[WC] Ni₂FeMn in Pmmm, biaxial ε∥ = +2.4%, (001) plane (remark: not the ground state): net magnetic moment μ = 1.29 Bohr magnetons per atom
[PBE+U] Fe₃LaB₄O₁₂ in C2: net magnetic moment μ = 0.25 Bohr magnetons per atom
[r2SCAN] NbNi4Sn in F-43m, on the lattice of ZrNi4Sn: net magnetic moment μ = 0.19 Bohr magnetons per atom
[PBE] Co₉NbTaTi in Amm2, +1% [100] uniaxial strain (remark: doubtful): net magnetic moment μ = 0.35 Bohr magnetons per atom
[PBEsol] CrO in P4₂/mmc, biaxial ε∥ = +1.6%, (001) plane: net magnetic moment μ = 0.00 Bohr magnetons per atom
[PBEsol] Sr3FeIrO6 in R-3c: net magnetic moment μ = 0.45 Bohr magnetons per atom
[revTPSS] RuZrPb₂O₆ in Fm-3m, pressurized to 8 GPa: net magnetic moment μ = 0.20 Bohr magnetons per atom
[PBE+U] FeAgLi₄O₄ in Aea2: net magnetic moment μ = 0.50 Bohr magnetons per atom
[LDA] TiFe3O6 in R3, +1% biaxial strain in the (0001) plane: net magnetic moment μ = 0.40 Bohr magnetons per atom
[PBE+U] CoCuF₃ in R-3c: net magnetic moment μ = 0.60 Bohr magnetons per atom
[PBE+U] RuGd₃O₇ in Cmcm: net magnetic moment μ = 0.00 Bohr magnetons per atom
[PBE] CoFe₅Mn in Cm: net magnetic moment μ = 2.13 Bohr magnetons per atom